Simulation summary

[r2SCAN] orthorhombic perovskite calcium tantalum oxynitride: magnetic moment = 0.00 μB per atom
[r2SCAN] MgSnO3 (magnesium metastannate) [R3c]: magnetic moment = 0.00 μB per atom
[r2SCAN] Sm2O3 [P-3m1]: formation energy = -3.71 eV per atom; vs experiment: Sm2O3 (phase not stated): formation enthalpy -1818 kJ/mol
[r2SCAN] Na3GaS3 [P21/c], (012) surface: surface energy = 0.34 J/m²
[the study of a defect (r²SCAN, against HSE06's band edges)] Al2GaP3 [Cc], Fe_Al: defect's formation energy in mid-gap, under the growth that favours it = 1.51 eV, defect's formation energy in mid-gap on its cheapest site, under the growth that favours it = 1.51 eV
[r2SCAN] ordered TiTa0.5Nb0.5 [Fm-3m]: formation energy = 0.10 eV per atom
[r2SCAN] Ru3CoLu2 [R-3m]: calculated band gap = 0.00 eV
[r²SCANh] Sc12Bi11AsO48 [C2]: calculated band gap with spin-orbit coupling = 2.49 eV, density = 6.91 g/cm³